Q: What does r2SCAN with semicore states give for a Zn atom (bonded to 4 O at 1.96 to 1.99 Å) in amorphous indium zinc oxide with an atomic In:Zn ratio of 1:2 (defect-free, melt-quenched sample 4) (remark: such values missed their lab check; a learned potential made the glass)?
A: The quadrupole coupling C_Q of ⁶⁷Zn is -11.0 MHz.

Q: What does HSE06 on r2SCAN geometries give for a Zn atom (bonded to 4 O; 3.96 Å from the defect) at an O vacancy (charge 0; the missing O was bonded to 1 Ga and 2 Zn; nearest metals Zn at 1.6 Å, Zn at 1.6 Å, Ga at 2.4 Å, Zn at 2.7 Å and Zn at 2.8 Å) in amorphous gallium zinc oxide with an atomic Ga:Zn ratio of 1:5 (remark: such values missed their lab check; a learned potential made the glass)?
A: The quadrupole coupling C_Q of ⁶⁷Zn is 23.1 MHz.